Sc-doped wurtzite ZnO with Sc on 8.33% of cation sites and charge-compensating vacancies on 4.17% of cation sites, cell and ions relaxed to zero stress, one Zn42Sc4O48 SQS cell, single ferroelectric domain / HSE (remark: not checked against measurements) / piezoelectric tensor component e31 -0.41 C/m² / piezoelectric tensor component e15 -0.35 C/m² / piezoelectric modulus e31,f of a laterally clamped film -2.34 C/m²